First-principles data

reaction Ru(CH3)Cp(CO)2* → Ru(CH3)(CO)2* + (Cp)* on Ru(0001) precovered with 7.5 NH per nm², 1.59 nm² cell; rev-vdW-DF2 (remark: this method missed its lab check on clean surfaces' barriers; the layer has a lower arrangement that the search missed; DFT didn't follow the whole path; an earlier saddle may be higher; the clean surface's value is doubtful; it binds differently on the clean surface); energy of the transition state less that on the clean surface, both relative to the gas: 1.65 eV
the reaction MoCp2Cl2* + H* → MoCp2Cl* + HCl* on Mo(110) precovered with 11.4 H per nm², 1.75 nm² cell; optB88-vdW//rev-vdW-DF2 (remark: the same calculation in rev-vdW-DF2 missed its lab check on clean surfaces' barriers; a lower path, on which other bonds change too, may exist; the clean surface was searched harder than the layer; only an estimate, as no saddle converged; it binds differently on the clean surface; the clean surface's cell may differ in width; the clean surface's value is doubtful); energy of the transition state less that on the clean surface, both relative to the gas: 0.63 eV
the reaction N(CH3)2* → CH3NCH2* + H* on Si-terminated NbSi2(10-12) precovered with 5.9 C per nm², 1.53 nm² cell; RPBE//rev-vdW-DF2 (remark: the layer has a lower arrangement that the search missed; the surface itself rearranges; counts from the reactant's rearranged layer; the top may be too high, as its layer is in a higher form than the reactant's; the search may have missed a lower arrangement of the layer; the layer is metastable; a lower path, on which other bonds change too, may exist; the barrier may be too low, as DFT didn't follow the whole path); energy of the transition state less that on the clean surface, both relative to the gas: 0.46 eV
reaction Rh(acac)(cod)* → Rh(acac)* + cod* on Rh(211) precovered with 5.6 Al per nm², 1.78 nm² cell, acac: acetylacetonate, cod: 1,5-cyclooctadiene; r2SCAN+rVV10//rev-vdW-DF2 (remark: the same calculation in rev-vdW-DF2 missed its lab check on clean surfaces' barriers; the clean surface was searched harder than the layer; the slab's lower magnetic state isn't used); energy of the transition state less that on the clean surface, both relative to the gas: 0.85 eV